gas-phase ligand exchange between MoOCl4 and Al(C2H5)3 to form MoO(C2H5)Cl3 and Al(C2H5)2Cl
functional: ωB97M-V//ωB97X-D3(BJ)
remark: not checked against measurements
enthalpy barrier at 298 K with respect to the free reactants on the singlet potential energy surface: -40.0 kJ mol⁻¹

the gas-phase ligand exchange Co(CH2CHCH2)(CO)3 + SiH2Cl2 → CoH(CO)3 + SiHCl2CH2CHCH2
functional: PW6B95-D3(BJ)//ωB97X-D3(BJ)
remark: not checked against measurements; part of the path wasn't followed, so the barrier may be higher
enthalpy barrier at 298 K with respect to the free reactants on the singlet potential energy surface: 102.2 kJ mol⁻¹

the gas-phase silylation AlF3 + Si2H6 → Al(SiH3)F2 + SiH3F
functional: r²SCAN-D4//ωB97X-D3(BJ)
remark: not checked against measurements
enthalpy barrier at 298 K with respect to the free reactants on the singlet potential energy surface: 60.6 kJ mol⁻¹

reaction Zn(CH3)2(g) + Si2H6(g) → Zn(SiH3)(CH3)(g) + SiH3CH3(g)
functional: ωB97M-V//ωB97X-D3(BJ)
remark: not checked against measurements
enthalpy barrier at 298 K with respect to the free reactants on the singlet potential energy surface: 152.2 kJ mol⁻¹

gas-phase activation of CH3CH2I by Ir(acac)(CO) to give the oxidative-addition product Ir(C2H5)(acac)I(CO), acac: acetylacetonate
functional: PW6B95-D3(BJ)//ωB97X-D3(BJ)
remark: the same calculation in ωB97M-V missed its lab check on activation energies; backside and radical paths weren't searched
enthalpy barrier at 298 K with respect to the free reactants on the singlet potential energy surface: -59.6 kJ mol⁻¹

the gas-phase reaction Zr(NEt2)4 + NH3 → Zr(NH2)(NEt2)3 + HNEt2
functional: ωB97M-V//PBE0-D3(BJ)
remark: not checked against measurements; the barrier from the reactants' complex may be much higher
one-step barrier height in enthalpy at 298 K with respect to the free reactants: 18.0 kJ mol⁻¹
activation Gibbs energy ΔG‡ at 298 K and 1 bar for a single step, with separated reactants as the zero of energy: 71 kJ mol⁻¹
activation Gibbs energy ΔG‡ at 500 K and 1 bar for a single step, with separated reactants as the zero of energy: 106 kJ mol⁻¹
activation Gibbs energy ΔG‡ at 700 K and 1 bar for a single step, with separated reactants as the zero of energy: 139 kJ mol⁻¹

gas-phase reaction Sn(NEt2)2 → SnH(NEt2) + EtN=CHMe
functional: r²SCAN-D4//PBE0-D3(BJ)
remark: not checked against measurements
enthalpy of activation, ΔH‡, at T = 298 K for one step: 106.0 kJ mol⁻¹

the gas-phase protolysis MoF6 + H2O2 → Mo(OOH)F5 + HF
functional: ωB97M-V//ωB97X-D3(BJ)
remark: this method missed its lab check on activation energies
enthalpy barrier at 298 K with respect to the free reactants on the singlet potential energy surface: 52.5 kJ mol⁻¹

gas-phase protolysis CoCp2 + N2H4 → Co(NH2NH)Cp + CpH
functional: r²SCAN-D4//ωB97X-D3(BJ)
remark: the same calculation in ωB97M-V missed its lab check on activation energies; the saddle lies below the separated products
enthalpy of activation at 298 K (doublet pathway, from separated reactants): 87.2 kJ mol⁻¹

gas-phase reaction GeMe3(NMe2) → GeHMe3 + MeN=CH2
functional: PBE0-D3(BJ)
remark: not checked against measurements
enthalpy of activation, ΔH‡, at T = 298 K for one step: 329.6 kJ mol⁻¹
ΔS‡ (298 K, 1 bar), one step: 0 J/(mol K)

gas-phase abstraction Ru(EtCp)(dmpd) + H → Ru(CH3C(CH2)CHC(CH2)CH2)(EtCp) + H2, dmpd: 2,4-dimethylpentadienyl
functional: ωB97M-V//ωB97X-D3(BJ)
remark: this method missed its lab check on activation energies
enthalpy of activation at 298 K (doublet pathway, from separated reactants): 28.4 kJ mol⁻¹

oxygen-transfer redox reaction Ru(C6H6)(g) + N2O(g) → RuO(C6H6)(g) + N2(g)
functional: ωB97M-V//ωB97X-D3(BJ) (ωB97X-V for some structures)
remark: this method missed its lab check on activation energies
enthalpy barrier at 298 K with respect to the free reactants on the singlet potential energy surface: -3.1 kJ mol⁻¹